Computed values

TaMoSi2C4 (P3m1), Ga substituting for Mo, 1 in 4 by HSEsol (remark: doubtful: the cell isn't fully relaxed) -> N(E) within ~0.4 eV of E_F 0.255 states/eV per atom
LuAgSn (P31m, no. 157), Bi dopant on a Sn site (Bi_Sn) (next to 3 Ag and 6 Lu), site fraction 1/9 by HISS -> N(E) within ~0.4 eV of E_F 0.166 states/eV per atom
LaNi8P2 (C2/m), neutral Ni vacancy (next to 9 Ni and 1 P), 33-atom cell by HSE12s -> N(E) within ~0.4 eV of E_F 0.420 states/eV per atom
Ge2C (I-4m2, no. 119), N dopant on a C site (N_C), N doping level: 10% by DFT (PBEsol) (remark: doubtful: the average over energy may be far from the value at the Fermi level itself, and can even change the other way) -> N(E) within ~0.4 eV of E_F 0.153 states/eV per atom
Zr2SnPtSe8 (P3m1, no. 156), neutral Se vacancy defect (Vac_Se) (site 1 of 8), 36-atom host supercell by rVV10 -> N(E) within ~0.4 eV of E_F 0.342 states/eV per atom
Sc3Cu2Ga9 (Immm, no. 71), Y dopant on a Sc site (Y_Sc) (next to 12 Ga), Y doping level: 16.7% by DFT (r2SCAN) -> N(E) within ~0.4 eV of E_F 0.321 states/eV per atom
Hf2ZrTaFe8 (P3m1, no. 156) by MVS -> N(E) within ~0.4 eV of E_F 0.555 states/eV per atom, spin polarization near E_F 17.20 %, largest local spin magnetic moment μ_spin 2.661 Bohr magnetons
TiPd2 (I4/mmm), Na substituting for Ti, 1 in 9 by HLE17 -> N(E) within ~0.4 eV of E_F 0.713 states/eV per atom
Zr4SnC2Se (P-6m2), neutral Zr vacancy (site 2 of 2), 32-atom cell by rSCAN (remark: doubtful) -> N(E) within ~0.4 eV of E_F 0.273 states/eV per atom
WRu3Si2 (P4/mmm, no. 123), Ge dopant on a Si site (Ge_Si), Ge doping level: 12.5% by HISS -> N(E) within ~0.4 eV of E_F 0.273 states/eV per atom
Sr2Au4InSi3 (P-4m2) by DFT (r2SCAN) -> N(E) within ~0.4 eV of E_F 0.366 states/eV per atom
BaCuSn (P63/mmc, no. 194), Au dopant on a Cu site (Au_Cu), site fraction 1/8 by BEEF-vdW -> N(E) within ~0.4 eV of E_F 0.714 states/eV per atom